Calculated properties

* orthorhombic HfSrO3 in Pnma, K(Sr), 1 of 8 replaced: r²SCAN+rVV10 total spin magnetic moment of the cell 1 Bohr magnetons, maximum site-projected spin moment 0.077 Bohr magnetons
* Al2In2P3As in P3m1, Si(Al) (next to 1 As and 3 P), 1 of 8 replaced: PBEsol (remark: doubtful: the moment doesn't fit the electron count, so bands are partly filled on this k-mesh) total spin magnetic moment of the cell 0.556 Bohr magnetons, maximum site-projected spin moment 0.095 Bohr magnetons